Simulation summary

Calculations on the gas-phase reaction RuF5 + CH3OH → Ru(CH3O)F4 + HF with PBE0-D3(BJ)//ωB97X-D3(BJ) (remark: the same calculation in ωB97M-V missed its lab check on transition metals' reaction enthalpies) yield an enthalpy change from reactants to products at 298 K of -73.4 kJ mol⁻¹.
Calculations on the gas-phase reaction CH3CH2NH2 → C2H5 + NH2 with CCSD(T)//PBE0-D3(BJ) (remark: not checked against measurements) yield a molar enthalpy of reaction at 298 K of 351.8 kJ mol⁻¹.